TASK gives Si substituting for C close to the interface between SiO2 and 4H-SiC(1-100) (1.9 Å past interface 1 into 4H-SiC, position bonded to 4 silicon atoms) (remark: one site in one model; the same calculation in HSE06 missed its lab check) a U_eff = E(q+1) + E(q−1) − 2E(q) at q = +1 of 0.50 eV.
DD-r2SCAN predicts that a Sc–N defect pair (ScHf–NO) in HfO2 (space group Pca2_1) (most favourable atomic arrangement for each defect charge) (remark: the supercell may bias an open shell's anisotropy; not checked against measurements) has a sensitivity of the defect formation energy to biaxial tensile strain in the (001) plane, charge state +3, electron chemical potential at the VBM of -137 meV/% and a ∂E_form/∂ε for [100] uniaxial loading with free lateral relaxation, tensile strain positive, charge +3, Fermi energy at the VBM of -66 meV/%.
rev-vdW-DF2 predicts that a single Ta_Si defect 5.6 Å beneath the Si-terminated ZrSi2(021) surface (axis convention c < a < b, Ta does not stay on the substitutional site) (remark: this method missed its lab check on pure metals) has a formation energy of substitutional Ta on the Si site (referenced to the elemental solids) of 1.96 eV.
ωB97M-V//r2SCAN+rVV10 predicts that the ligand transfer F* + B(CH3)3 → CH3* + BF(CH3)2, which hands CH3 to a top Al atom (originally bonded to 2 O and 2 F) on fluorinated α-Al2O3(0001), with 10.2 F per nm² (1.37 nm² cell) (remark: not checked against measurements; the starting site has a lower form) has an energy of the lowest-energy bound state located relative to the separated reactants of -0.85 eV and a ΔE from the most strongly bound state found to the isolated products of 0.89 eV.
LAK on r2SCAN geometries predicts that an In atom (bonded to 5 O; 3.57 Å from the defect) at interstitial H (charge -1; as a hydroxyl; nearest metals In at 2.6 Å, In at 2.6 Å, In at 2.7 Å, In at 2.8 Å and In at 3.1 Å) in amorphous indium gallium zinc oxide with an atomic ratio of In:Ga:Zn = 10:1:1 (remark: such values missed their lab check, which had only other elements; a learned potential made the glass; it may ionize in a larger cell; metals trap two of the electrons, and in HSE06 such forms are almost never as stable as charge +1) has a ¹¹⁵In C_Q of 199 MHz.
r²SCAN gives an O–B defect pair (ON–BSi) in β-Si3N4 (N site, CN = 3 (Si), d_avg = 1.74 Å, M = 1 μB (q = -1), 0 μB (q = -2), metastable at q = -2) (remark: one charge is never the lowest (negative U); the pair isn't bound at some charges; from an extrapolated curve; such barriers missed their lab check, and real ones can be far lower) a classical hole-capture energy barrier from the crossing of the configuration-coordinate curves, initial charge -2 of 1.67 eV.
rev-vdW-DF2 predicts that N2H4* → NH2NH* + H* on Mo(321) precovered with 9.0 CO/nm² (lateral cell area: 1.11 nm²) (remark: the layer has a lower arrangement that the search missed; counts from the reactant's rearranged layer; the search may have missed a lower arrangement of the layer) has a r(N···H) of the scissile bond in the transition structure of 1.48 Å, a transition-state imaginary-mode wavenumber with immobile slab atoms, sign dropped of 1285 cm⁻¹, a total net Bader charge of the adsorbed species in the TS geometry of -0.12 e and a ZPE difference between transition state and initial state of -0.21 eV.
rev-vdW-DF2 predicts that the step from cyclo[C(CHCH3)CHCHCHCH]* and O* (initial state) to cyclo[C(CHCH2)CHCHCHCH]* and OH* (final state) on the Rh(100) facet (remark: not checked against measurements) has a ΔE_rxn (species adsorbed separately) of -0.36 eV.